Computed values

Cl at the asymmetric 52.2° grain boundary (3 -4 0)/(2 -11 10) (Σ75) in fcc Cu, lowest arrangement found, 2.09 solute atoms per nm² by PBEsol + Landauer transport (remark: the same calculation in r2SCAN missed its lab check on pure metals' clean boundaries; the solute changed the boundary's structure) → added area-specific resistance vs. the undoped boundary 0.224 fΩ m², RA product 0.420 fΩ m², ⟨R⟩, average electron reflection probability 32.9 %, Landauer–Büttiker conductance per unit area 0.7843 ×10¹⁵ S/m²
CHCO* dissociation to CHC* + O* at the (10-11) surface of ruthenium by harmonic transition-state theory on RPBE//rev-vdW-DF2 → decadic logarithm of the forward rate coefficient in s⁻¹ at 200 °C 4.7, decadic logarithm of the forward rate coefficient in s⁻¹ at 300 °C 6.1, decadic logarithm of the forward rate coefficient in s⁻¹ at 400 °C 7.1, common logarithm of the rate constant of the back reaction in s⁻¹ per site, at 300 °C and unit coverages -2.4
pyrrole adsorbed on bare β-Mo2N(001), coverage 0.69 per nm², intact by r2SCAN+rVV10 (remark: the surface is metastable, as it has a lower form) → net Bader charge of the adsorbate -0.91 e, change in work function on adsorption (ΔΦ) -0.43 eV
a free-standing (101) film of 4 cation layers cut from anatase (I41/amd) TiO2, 2×1 cell, with 2 × (O replaced by NH) on each face per 39 Å² cell by PBEsol on r2SCAN+rVV10 geometries (remark: not checked against measurements; these methods wrongly put other TiO2 phases below rutile) → energy relative to the bulk rutile (P42/mnm) phase and free NH3 and H2O at 0 K 327.2 meV per cation, relative energy of the corresponding bulk phase (bulk rutile, P42/mnm, taken as zero) -63.4 meV per cation
reaction of adsorbed HCOOH with adsorbed Cl to give adsorbed HCOO and adsorbed HCl on Rh(111) pre-covered with 6.0 Cl atoms per nm², slab area 1.01 × 10⁻¹⁴ cm² per cell by optB88-vdW//rev-vdW-DF2 (remark: the same calculation in rev-vdW-DF2 missed its lab check on clean surfaces' barriers) → ΔE‡ from the separately adsorbed reactants 0.81 eV, reverse barrier height, E$_b$,rev, from products at infinite separation on the surface 0.42 eV, ΔE$_a$,app (covered − clean), with gas-phase reference states 0.47 eV
non-crystalline InGaZnO$_4$ formed by cooling at 3 kelvin per picosecond, O atom (bonded to 1 In and 3 Zn at 1.93 to 2.15 Å), defect-free, melt-quenched sample 5 by r2SCAN with semicore states (remark: such values missed their lab check; a learned potential made the glass) → NQCC C_Q for ¹⁷O -2.94 MHz
gas-phase reaction BMe2(OEt) → BMe2 + OEt by ωB97M-V//PBE0-D3(BJ) in PySCF (remark: not checked against measurements) → BDE_298 570.2 kJ mol⁻¹
the gas-phase dissociative electron attachment e⁻ + SiMeBr → SiMe⁻ + Br by r2SCAN-D4//ωB97X-D3(BJ) (remark: not checked against measurements) → thermodynamic threshold energy at 0 K 2.86 eV
gaseous B(O)H, name: hydridooxoboron by ωB97X-D3(BJ) → harmonic vibrational wavenumber (mode 1 of 4, in increasing order) 789 1/cm, harmonic vibrational wavenumber (mode 2 of 4, in increasing order) 790 1/cm, harmonic vibrational wavenumber (mode 3 of 4, in increasing order) 1886 1/cm, harmonic vibrational wavenumber (mode 4 of 4, in increasing order) 2899 1/cm
ScAl7N8 (Cm), Ti on Sc's site, an ordered alloy by DD-RSH-CAM (remark: this method missed its lab check) → maximum stable charge state, q$_{max}$ 1 e, minimum stable charge state -1 e
AlN:Mg,V (4.17 and 2.08 cat%, respectively), layered hexagonal structure with the layers fixed flat, 0 GPa, Al$_{45}$Mg$_2$VN$_{48}$ quasirandom supercell, single configuration by r2SCAN+rVV10 (remark: not checked against measurements) → energy above the wurtzite phase 185.1 meV per formula unit
splitting of SiH$_3$SiH$_2$SiH$_2$* into SiH$_2$SiH$_2$* and SiH$_3$* on the NiSi$_2$(111) surface with silicon as the outermost layer by harmonic transition-state theory on RPBE//rev-vdW-DF2 → decadic logarithm of the forward rate coefficient in s⁻¹ at 200 °C 1.4, decadic logarithm of the forward rate coefficient in s⁻¹ at 300 °C 3.2, decadic logarithm of the forward rate coefficient in s⁻¹ at 400 °C 4.6, common logarithm of the rate constant of the back reaction in s⁻¹ per site, at 300 °C and unit coverages -3.2
CH$_3$CCH* → CH$_3$CC* + H* on the Sc/Si-terminated ScSi(010) surface (lattice constants c < a < b) by harmonic transition-state theory on r2SCAN+rVV10//rev-vdW-DF2 (remark: the same calculation in rev-vdW-DF2 missed its lab check on barriers) → decadic logarithm of the forward rate coefficient in s⁻¹ at 200 °C 6.7, decadic logarithm of the forward rate coefficient in s⁻¹ at 300 °C 8.0, decadic logarithm of the forward rate coefficient in s⁻¹ at 400 °C 9.0, common logarithm of the rate constant of the back reaction in s⁻¹ per site, at 300 °C and unit coverages 5.6, reactive sticking coefficient at 300 °C (log10) 0.0
single-silanol-terminated (101) surface of α-cristobalite SiO$_2$ with a hydroxyl density of 4.9 nm⁻², etch step (*NH)2(*O)SiF + HF(g) → (*NH)2SiF2 + *OH (HF breaking the Si-O back bond; NH in place of two of the site's O neighbours), simulation box with 1.63 nm² in-plane area by r2SCAN+rVV10 (remark: not checked against measurements) → energy change on adsorption of the intact reactant (negative if bound) -0.69 eV, reaction energy from separated reactants to product -0.17 eV, energy change on forming the product from the separated reactants at the most favourable site identified -0.24 eV
hydrogen interstitial (H_i) in a-In-Ga-Zn-O with In:Ga:Zn = 3:1:1 by r2SCAN (remark: a learned potential made the glass; not checked against measurements; the RPA puts such levels lower in energy) → standard deviation σ of the site-resolved (+1/-1) charge-state transition levels (hydride centers only at charge -1) 0.15 eV
polar orthorhombic (space group No. 29) ZrO$_2$ co-substituted with La (6.25% of cation sites) and Y (6.25% of cation sites) plus compensating O-site vacancies (3.12% of O sites), 0 GPa, Zr$_{28}$La$_2$Y$_2$O$_{62}$ quasirandom supercell, single configuration by HSE06 (remark: not checked against measurements; the polar phase is strongly distorted) → average high-frequency dielectric constant ε$_∞$ 4.55
wurtzite AlN with Zn on 33.3% of the cation sites and Ta on 16.7% of the cation sites, stress-free, one quasi-random Al24Zn16Ta8N48 cell by r2SCAN (remark: linear only in small strains) → piezoelectrically stiffened longitudinal sound velocity along the c axis 6.58 km s⁻¹
hafnium film strained to the in-plane lattice constant of bare TiC(100) by r2SCAN+rVV10 → biaxial strain ε vs. fcc (100) at equal volume per atom (tensile > 0) -3.0 %
gas-phase reaction Co(MeCp)(C2H4)2 → Co(MeCp)(C2H4) + C2H4 by a collision-limit estimate on r2SCAN-D4//PBE0-D3(BJ) (remark: not checked against measurements) → upper-limit estimate of log10(k$_∞$ / s⁻¹) at T = 200 °C 8.5, upper-limit estimate of log10(k$_∞$ / s⁻¹) at T = 300 °C 10.5, upper-limit estimate of log10(k$_∞$ / s⁻¹) at T = 400 °C 11.9
aqueous Ge-Si scission with HF$_2$⁻ as the etching species (Ge(SiH$_3$)(OH)$_2$-SiH$_3$ cluster for SiGe), 2 extra explicit H2O, [etchant] = 1 M, associative pathway by r2SCAN-D4/SMD//B3LYP-D4 (remark: this method missed its lab check) → ΔG$_{RC}$ relative to isolated reactants (T = 25 °C) 11.3 kJ mol⁻¹, ΔG(separated reactants → TS1) for Ge-F formation with 3 H transfers at 25 °C 46.2 kJ mol⁻¹, ΔG$_{IM}$ relative to the sum of the isolated reactants (adduct intermediate, T = 25 °C) 33.2 kJ mol⁻¹, G(TS2) − ΣG(isolated reactants) for Ge–Si bond breaking with 2 H transfers at 25 °C 131.9 kJ mol⁻¹, Gibbs free energy change from the separated reactants to the product complex at 25 °C -28.5 kJ mol⁻¹
C (Fd-3m), Cu on C's site, charge +1, spin 1, about C3v symmetry, nucleus: C with 4 C at 1.52 to 1.55 Å and 1 Cu at 2.48 Å, 2.48 Å from the atom with the most spin, mean of 3 alike by HSE06 → A(¹³C) principal value (smallest in magnitude) -5.38 MHz, ¹³C hyperfine tensor eigenvalue with the second-largest absolute value -7.68 MHz, ¹³C hyperfine principal value A$_{zz}$ (largest in magnitude) -8.31 MHz, part of the ¹³C hyperfine constant a$_{iso}$ due to core-electron spin polarization 0.33 MHz
gas-phase dissociative ionization e⁻ + APTES → CH3CH2OSi(CH2CH2)(OCH2CH3)2⁺ + CH2NH2 + 2 e⁻, parent molecule: (3-aminopropyl)triethoxysilane by ωB97M-V//ωB97X-D3(BJ) (remark: not checked against measurements) → thermodynamic threshold energy at 0 K 9.64 eV
isolated Li⁰–Fe⁰ atom pair, for the lowest-energy unrestricted determinant found by scalar-relativistic r2SCAN → ⟨S^2⟩ at 0.3 Å separation 0.75, ⟨S^2⟩ at 0.35 Å separation 0.75, ⟨S^2⟩ at 0.4 Å separation 0.75, ⟨S^2⟩ at 0.45 Å separation 0.75, ⟨S^2⟩ at 0.5 Å separation 0.75, ⟨S^2⟩ at 0.6 Å separation 0.75
amorphous In-Ga-Zn-O (In:Ga:Zn = 5:1:3), In atom (bonded to 6 O; to 5 O without the defect; 2.80 Å from the defect) at interstitial H (charge +1; as a hydroxyl; nearest metals Zn at 2.2 Å, Ga at 2.4 Å, In at 2.5 Å, In at 2.8 Å and In at 2.9 Å) by HSE06 on r2SCAN geometries (remark: such values missed their lab check, which had only other elements; a learned potential made the glass; the sign means little, as η is near 1) → ¹¹⁵In quadrupole coupling C_Q (eQV_zz/h) -347 MHz
zinc-blende GaSb (F-43m), P on Sb's site by HSE06 → only thermodynamically stable charge state 0.00 e
ScF$_3$ (bulk) (Pm-3m), etch reaction ScF3(s) + HCl(g) → ScF2Cl(g) + HF(g) by r2SCAN+rVV10 → overall ΔE per removed atom 3.86 eV
splitting of a free InFI molecule into neutral InF and I fragments by ωB97M-V//ωB97X-D3(BJ) (remark: not checked against measurements) → D_0 0.66 eV
Y- and F-doped o-ZrO$_2$ (Pca2₁), Y on 6.25% of cation sites and F on 3.12% of anion sites, 0 GPa, Zr$_{30}$Y$_2$O$_{62}$F$_2$ quasirandom supercell, single configuration by HSE06 on r2SCAN+rVV10 geometries (remark: not checked against measurements) → calculated bandgap energy (counting any defect levels) 5.54 eV
CH$_3$CH(CH$_3$)NC(CH$_3$)NC(CH$_2$)CH$_3$(ads) → CH$_3$CH(CH$_3$)NC(CH$_3$)NC(CH)CH$_3$(ads) + H(ads) on NiAl(110) with mixed Al/Ni termination by rev-vdW-DF2 → d$_{TS}$(C-H), breaking bond 1.70 Å, imaginary frequency of the transition state (magnitude, rigid slab) 827 1/cm, net Bader charge of the adsorbate at the transition state -1.40 e, ZPE correction to the forward barrier -0.15 eV
a free-standing (101) film of 6 cation layers cut from tetragonal (P42/nmc) ZrO2, indexed on a 3.6 × 3.6 × 5.2 Å cell, bare, doped with 1 Sr for Zr and 1 O vacancy per 45 Å² cell, dopants in the outermost cation layer by one-shot HSE06 on r2SCAN+rVV10 orbitals and geometries (remark: the same calculation in r2SCAN+rVV10 missed its lab check; the doped film is only metastable with the dopants in the middle) → segregation energy from the film's middle (negative if favorable) -1.881 eV per Sr
cerium-doped ZrO$_2$ in the polar Pca2_1 phase, Ce on 18.8% of cation sites, fully relaxed, one Zr$_{26}$Ce$_6$O$_{64}$ special quasirandom structure (SQS), single-domain, x_1 along the long axis and x_3 along P, with P referenced to fluorite by PBEsol (remark: not checked against measurements) → piezoelectric modulus d$_{33}$ -2.5 pm/V, piezoelectric modulus d$_{31}$ 0.2 pm/V, piezoelectric modulus d$_{32}$ -2.7 pm/V, piezoelectric modulus d$_{15}$ -1.0 pm/V, piezoelectric modulus d$_{24}$ 11.7 pm/V, thin-film piezoelectric coefficient d33,f along c, substrate-clamped -3.41 pm/V
amorphous In-Ga-Zn-O (In:Ga:Zn = 2:1:1), O atom (bonded to 3 In and 1 Ga; 3.44 Å from the defect) at an O vacancy (charge +2; the missing O was bonded to 2 Ga and 1 Zn; nearest metals Zn at 2.0 Å, Ga at 2.2 Å, Ga at 2.3 Å, Ga at 2.5 Å and Ga at 3.3 Å) by HSE06 on r2SCAN geometries (remark: such values missed their lab check; a learned potential made the glass) → NQCC C_Q for ¹⁷O -1.63 MHz